## polar Pca2_1 Hf₀.₅Zr₀.₅O₂(001) slab between the N faces of two NbN(111) electrodes shorted together, abrupt monodomain MFM stack, ordered alloy of 8 cation layers, rs-NbN strained to the ferroelectric's lattice, P with respect to cubic fluorite
PBEsol on r2SCAN+rVV10 geometries results
remark: the same calculation in HSE06 missed its lab check; an electrode reconstructed
hole SBH at the interface on the head side of the polarization vector: 0.75 eV